DFT results

formula  system  theory  remark  result
low-density amorphous InGaZnO4 (5.53 g/cm³)  O atom (bonded to 1 In and 2 Ga; 1.73 Å from the defect) at interstitial H (charge -1; as a hydroxyl; nearest metals Ga at 2.6 Å, Ga at 2.7 Å, Zn at 2.8 Å, In at 2.9 Å and In at 3.0 Å)  r²SCAN  not checked against measurements; a learned potential made the glass; metals trap two of the electrons, and in HSE06 such forms are almost never as stable as charge +1; includes a lasting rearrangement of the glass; without the cell's charged background, about 0.2 eV higher per unit of positive charge; with the core hole its sign may differ  initial-state O 1s binding energy relative to the average for oxygen in the defect-free film -0.26 eV; initial-state ΔBE(O 1s) vs. the same atom without the defect -0.05 eV
a-SiO2  reaction Si-O + H2 → Si-H + H-O of one molecule with one Si-O bond, at one 1.63 Å bond picked as typical, with the attacked Si bonded to 4 O, and the leaving O to 2 Si at an angle of 128° to the bond  r2SCAN+rVV10  a learned potential made the glass  ΔE_ZPE (free gas + empty glass → pre-reactive complex) 0.03 eV; zero-point vibrational energy (ZPVE) correction to the saddle-point energy relative to the free molecule and the gas-free glass 0.13 eV; zero-point contribution to the energy of reaction (referenced to the isolated molecule and pristine glass) 0.26 eV